First-principles data

At the r2SCAN+rVV10 level, In2Se2S in R-3m shows a net magnetic moment of 0.0 μB per atom.
At the r2SCAN+D4 level, Sb4Te3 in R-3m shows a net magnetic moment of 0.0 μB per atom.
At the r2SCAN+rVV10 level, PdRbCsGe2 in P42/mcm shows a net magnetic moment of 0.0 μB per atom.
According to r2SCAN+rVV10, Al2HgSiAs4 in I-4 has a net magnetic moment of 0.0 μB per atom.